Calculated properties

According to PBE+D3(BJ), 4Hb-TaSe2 (P63/mmc) has a near-Fermi-level density of states (DOS, window half-width ≈ 0.4 eV) of 0.535 states/eV per atom.
At the TPSS level, trigonal HfTaMoC3 (P3m1) shows a near-Fermi-level density of states (DOS, window half-width ≈ 0.4 eV) of 0.381 states/eV per atom.
According to DFT-PBEsol, Co3S4 (Fd-3m) (-1% biaxial strain in the (001) plane) has a near-Fermi-level density of states (DOS, window half-width ≈ 0.4 eV) of 0.597 states/eV per atom, an E_strain of 1.783 meV per atom and an average in-plane normal stress (+ tensile, − compressive) of -2.251 GPa.
At the DFT (r2SCAN) level, Pt8Ge3Si5 (Pm) (+2% uniaxial strain along [100]) shows a near-Fermi-level density of states (DOS, window half-width ≈ 0.4 eV) of 0.258 states/eV per atom, an E_strain of 3.324 meV per atom and a σ_uniaxial (tensile > 0) of 2.839 GPa.